clean Si(001)-2x1, reaction Ga(CH3)3(g) → Ga(CH3)2* + CH3* (dissociative adsorption; the two halves go to the two atoms of one dimer) at whichever two nearby dimer atoms give the lowest path (bare Si and bare Si), 2.36 nm² simulation cell by rev-vdW-DF2//r2SCAN+rVV10 (remark: not checked against measurements) -> adsorption energy before reaction (negative if bound) -0.48 eV, reaction energy relative to the separated reactants -2.64 eV